Simulation summary

Task: estimate the r2SCAN result for silver tantalate (AgTaO3) (C2/m) ((010) plane strained biaxially by +0.8%).
Answer: ΔE vs. the undeformed cell 1.070 meV atom⁻¹ and direction-averaged in-plane stress σip (positive for tension) 1.487 GPa

Q: What does PBEsol give for TaNO (I41md) ((001) plane strained biaxially by -1.5%)?
A: The ΔE vs. the undeformed cell is 6.533 meV atom⁻¹ and the direction-averaged in-plane stress σip (positive for tension) is -5.201 GPa.

Task: estimate the CHGNet 0.3.0 (machine-learned potential) result for T′-lanthanum cuprate (-2.25% (100) biaxial strain, out-of-plane dimension fixed).
Answer: ΔE vs. the undeformed cell 11.54 meV atom⁻¹ and direction-averaged in-plane stress σip (positive for tension) -6.131 GPa

Task: estimate the PBEsol result for Mg2ZnO3 (P-6m2) (-1% biaxial strain in the (0001) plane).
Answer: ΔE vs. the undeformed cell 1.952 meV atom⁻¹ and direction-averaged in-plane stress σip (positive for tension) -2.679 GPa

Task: estimate the PET-OMAD-S+D3(BJ) (machine-learned potential) result for Rb2TeS2 (Cmc21) (+3% biaxial strain in the (001) plane, other dimensions held).
Answer: ΔE vs. the undeformed cell 8.904 meV atom⁻¹ and direction-averaged in-plane stress σip (positive for tension) 1.538 GPa

Q: What does GFN1-xTB (tight binding) give for corundum-type gallium oxide ((10-10) plane strained biaxially by -1.2%)?
A: The ΔE vs. the undeformed cell is 1.838 meV atom⁻¹ and the direction-averaged in-plane stress σip (positive for tension) is -2.413 GPa.

Q: What does PET-MAD-S 1.6 (machine-learned potential) give for M'-yttrium tantalate (under +1.5% shear between [010] and [100])?
A: The ΔE vs. the undeformed cell is 0.651 meV atom⁻¹ and the τ_shear is 1.109 GPa.

Q: What does rVV10 give for AsSeCl (P3m1) ((0001) plane strained biaxially by +3%)?
A: The ΔE vs. the undeformed cell is 12.06 meV atom⁻¹ and the direction-averaged in-plane stress σip (positive for tension) is 2.513 GPa.

Task: estimate the rev-vdW-DF2 result for SrCu2Te2 (I4/mmm) (-1.2% uniaxial strain along [100]).
Answer: ΔE vs. the undeformed cell 1.012 meV atom⁻¹ and longitudinal stress in uniaxial tension (+) or compression (−) -1.067 GPa

Task: estimate the r2SCAN result for Ba2BiSbO6 (C2/m) (+3% uniaxial strain along [100], other dimensions held).
Answer: ΔE vs. the undeformed cell 9.200 meV atom⁻¹ and longitudinal stress in uniaxial tension (+) or compression (−) 5.992 GPa

Task: estimate the PBEsol result for dreyerite (bismuth vanadate) (ε_[100] = +1.6%, uniaxial).
Answer: ΔE vs. the undeformed cell 1.798 meV atom⁻¹ and longitudinal stress in uniaxial tension (+) or compression (−) 2.450 GPa

Q: What does PET-OMat-S (machine-learned potential) give for Al4P3As (R3m) (-1.5% biaxial strain in the (0001) plane)?
A: The ΔE vs. the undeformed cell is 5.426 meV atom⁻¹ and the direction-averaged in-plane stress σip (positive for tension) is -2.749 GPa.